## Mg2VH6 [P42/mnm]
r2SCAN meta-GGA results
net magnetic moment: 0.00 μB/atom

## LiCs2PO4 [Cmc21, orthorhombic]
HSE06 hybrid DFT results
calculated least direct gap: 6.11 eV
density: 4.21 g/cm³
energy above competing phases: -19 meV/atom

## CoTa3B6 [Amm2, orthorhombic]
DFT (PBE) results
formation energy: -0.63 eV/atom

## LaEuScZrO6 [P21]
r2SCAN meta-GGA results
volume: 13.5 Å³/atom

## CuZrF6 (copper(II) hexafluorozirconate) [I4/mmm, tetragonal]
r2SCAN meta-GGA results
net magnetic moment: 0.12 μB/atom

## NaGaO2 (sodium gallate) [Fd-3m, cubic]
r2SCAN meta-GGA results
bulk modulus: 150 GPa

## Na3Nb3O6(BO3)2 [Cm]
r2SCAN meta-GGA results
volume: 11.9 Å³/atom

## InAu2Ac2 [P4/mbm, tetragonal]
r2SCAN meta-GGA results
net magnetic moment: 0.00 μB/atom

## Fe2S3 (ferric sulfide) [Imm2, orthorhombic]
r2SCAN meta-GGA results
lead of parallel spins over the best other order: -583 meV per magnetic atom

## MoVCr2O8 [Cm, monoclinic]
r²SCAN+U results
calculated least direct gap: 0.61 eV

## K3AgAu2Bi2 [C2/m]
r²SCAN+rVV10 results
bulk modulus: 24 GPa

## CsNaGe2Cl6 [Fm-3m]
r²SCAN+rVV10 results
net magnetic moment: 0.00 μB/atom

## Co2FeGe6 [P-3m1, trigonal]
r2SCAN meta-GGA results
largest atomic moment: 2.20 μB
magnetisation: 0.00 T
size of the spin polarisation at Fermi level: 0.0 %
lead of parallel spins over the best other order: -28.8 meV per magnetic atom

## K2Na(OH)3·6H2O [Cmm2, orthorhombic]
r²SCAN+rVV10 results
formation energy: -1.24 eV/atom

## NiKBrCl2 [P4/mmm, tetragonal]
r²SCAN linear response, Monte Carlo results
Néel temperature by linear response: 490 K

## Sn2InKS6 [C2/m, monoclinic]
HSE06 hybrid DFT results
calculated band gap: 2.51 eV
observed: Sn2InKS6 (trigonal, R-3m): band gap = 2.17 eV

## full-Heusler AlVFe2
DFT (PBE) results
density: 6.79 g/cm³
energy above competing phases: -195 meV/atom
cohesive energy: 5.09 eV/atom
states at Fermi level: 0.06 per eV per atom

## Cs3NiO6 [P-1, triclinic]
r²SCAN+U results
remark: the magnetic order is undecided
net magnetic moment: 0.20 μB/atom

## PtLaNa4Si3 [Pmmn, orthorhombic]
r2SCAN meta-GGA results
formation energy: -0.47 eV/atom

## Zr3YSi4 [Pmma, orthorhombic]
r2SCAN meta-GGA results
formation energy: -0.92 eV/atom

## V2AgTlO6 [C2/c, monoclinic]
r2SCAN meta-GGA results
density: 5.45 g/cm³
energy above competing phases: -12 meV/atom
cohesive energy: 5.13 eV/atom

## RuSm [Pnma, orthorhombic]
DFT (PBE) results
volume: 24.4 Å³/atom

## Ti3PdAl2 [R-3m]
r2SCAN meta-GGA results
density: 5.14 g/cm³
energy above competing phases: 38 meV/atom
cohesive energy: 4.70 eV/atom
states at Fermi level: 0.60 per eV per atom

## CuFe3Ti4O12 [Im-3]
r²SCAN+U results
formation energy: -2.40 eV/atom